Formula; Case; Method; Remark; k∥-conserving fraction of electron reflection; Fraction of electrons undergoing interband reflection
Ta adatom on fcc Cu(111), one per surface cell; 89 Å² surface cell; r²SCAN; "not checked against measurements; a lower electronic state was found but not used"; 0.25; 0.00
hcp Ru(10-10) roughened by 0.25 monolayer of its own atoms on random lattice sites; mean of 2 samples, cut with its top layer 0.78 Å above the next, 92 Å² surface cell; r²SCAN; not checked against measurements; 0.38; 0.60
face-centered cubic Rh(111) with a 0.75 ML homoepitaxial adlayer of randomly occupied lattice sites; mean of 2 samples, 100 Å² surface cell; r²SCAN; not checked against measurements; 0.32; 0.47
CsCl-structured RuAl(110) with 1 Cl adatom/cell; 101 Å² surface cell; r²SCAN; not checked against measurements; 0.77; 0.35